DFT results

TlAg2VCl6 (#1); r²SCAN+U+rVV10 shifted to the HSE06 gap; calculated absorption threshold measured from the band-gap energy 0.15 eV; threshold energy for direct absorption of 10 per micrometer 4.41 eV; absorption coefficient at 589 nm from direct transitions 0.00 per μm; theoretical maximum power conversion efficiency of a 0.5 μm thick solar cell from direct absorption 14.3 %